{"compound": "AlN", "system": "N vacancy defect next to Li replacing Al, charge +2, spin 1/2, about Cs symmetry, nucleus: N with 3 Al at 1.82 to 1.85 Å and 1 Li at 1.86 Å, 3.31 Å from the atom with the most spin, mean of 2 alike", "method": "HSE", "net p spin on the atom (in its PAW sphere) [electrons]": 0.035}
{"compound": "monoclinic ZrO₂", "system": "F at an interstitial site next to F replacing O, charge +1, spin 1/2, on the O site with 3 Zr at a mean 2.09 Å, about C1 symmetry, nucleus: O with 3 Zr at 2.06 to 2.16 Å, 2.45 Å from the atom with the most spin", "method": "HSE", "net p spin on the atom (in its PAW sphere) [electrons]": 0.085}
{"compound": "monoclinic HfO₂", "system": "Ir replacing Hf, charge 0, spin 1/2, about C1 symmetry, nucleus: O with 1 Ir at 2.09 Å and 3 Hf at 2.17 to 2.29 Å, 2.09 Å from the atom with the most spin", "method": "HSE", "net p spin on the atom (in its PAW sphere) [electrons]": 0.027}
{"compound": "wurtzite GaN", "space_group": "P63mc", "system": "N on Ga's site, charge -2, spin 1, about C1 symmetry, nucleus: N with 1 N at 1.27 Å and 2 Ga at 1.91 to 1.92 Å, 1.27 Å from the atom with the most spin", "method": "HSE", "remark": "the state is in doubt; the ground state is unsure", "net p spin on the atom (in its PAW sphere) [electrons]": 0.352}
{"compound": "tetragonal SrTiO₃", "system": "Pd replacing Ti, charge -1, spin 1/2, about C1 symmetry, nucleus: O with 1 Ti at 1.94 Å, 1 Pd at 1.99 Å and 4 Sr at 2.62 to 2.89 Å, 1.99 Å from the atom with the most spin", "method": "HSE", "remark": "some of the distortion may be the host's own", "net p spin on the atom (in its PAW sphere) [electrons]": 0.009}
{"compound": "quartz (SiO₂)", "space_group": "P3₂21", "system": "Sn replacing Si next to Hf replacing Si, charge -1, spin 1/2, about C1 symmetry, nucleus: O with 2 Si at 1.61 to 1.62 Å, 3.14 Å from the atom with the most spin", "method": "HSE", "remark": "a lower, rearranged state exists", "net p spin on the atom (in its PAW sphere) [electrons]": 0.017}
{"compound": "beta-Ga₂O₃", "space_group": "C2/m", "system": "Li replacing Ga next to C replacing O, charge +1, spin 1/2, on the Ga site with 6 O at a mean 2.00 Å and the O site with 4 Ga at a mean 2.01 Å, about Cs symmetry, nucleus: O with 1 C at 1.39 Å and 1 Ga at 1.90 Å, 1.39 Å from the atom with the most spin, mean of 2 alike", "method": "HSE", "remark": "this charge is never the stable one", "net p spin on the atom (in its PAW sphere) [electrons]": 0.060}
{"compound": "α-Al₂O₃", "space_group": "R3̄c", "system": "Pb replacing Al, charge 0, spin 1/2, about C3 symmetry, nucleus: O with 3 Al at 1.81 to 1.94 Å and 1 Pb at 2.10 Å, 2.1 Å from the atom with the most spin, mean of 3 alike", "method": "HSE", "net p spin on the atom (in its PAW sphere) [electrons]": 0.134}